## C12H4I4O2S4 in P-1, 8 GPa
r2SCAN+rVV10 results
longest H–X distance (X = first-shell neighbor): 1.075 Å
volume change: -20.94 %

## C2H6Hg in P21/c, 1 GPa
HSE06+D3 results
longest H–X distance (X = first-shell neighbor): 1.091 Å
volume change: -9.627 %

## C6H10Br2HgN2S4 in P-1
HSE06+D3 results
longest H–X distance (X = first-shell neighbor): 1.094 Å

## C6H12N2S4 in P-1
r2SCAN+D3(BJ) results
longest H–X distance (X = first-shell neighbor): 1.090 Å

## C3H3IO2 in Cmce, 0.5 GPa
r2SCAN+D3(BJ) results
longest H–X distance (X = first-shell neighbor): 1.083 Å
volume change: -4.150 %

## C4H10Cl2N6O4Zn in P21/c, 8 GPa
DFT (r2SCAN) results
longest H–X distance (X = first-shell neighbor): 1.022 Å
volume change: -19.41 %

## C20H16Br2 in P-1, +1.6% (001) biaxial strain
HSE06+D3 results
longest H–X distance (X = first-shell neighbor): 1.086 Å
strain perpendicular to the (001) plane: -1.235 %

## C20H10N2 in P-1, at 4.5 GPa
r2SCAN+D3(BJ) results
longest H–X distance (X = first-shell neighbor): 1.083 Å
volume change: -16.27 %

## C8H28F6N2O4V2 in P-1, 0.5 GPa
r2SCAN+D3(BJ) results
longest H–X distance (X = first-shell neighbor): 1.087 Å
volume change: -2.584 %

## C7H7N5O2S in P-1, at 6 GPa
r2SCAN+D3(BJ) results
longest H–X distance (X = first-shell neighbor): 1.081 Å
volume change: -19.28 %

## C20H17ClN2O4 in P1, 4 GPa
HSE06+D3 results
longest H–X distance (X = first-shell neighbor): 1.088 Å
volume change: -15.66 %

## C14H10 in P21
r2SCAN+D3(BJ) results
longest H–X distance (X = first-shell neighbor): 1.085 Å